formula	functional	remark	H(products) − H(reactants) at 298 K [kJ/mol]
gas-phase ligand exchange between SiF$_4$ and AlI$_3$ to form SiF$_3$I and AlFI$_2$	CCSD(T)//ωB97X-D3(BJ)	not checked against measurements	53.0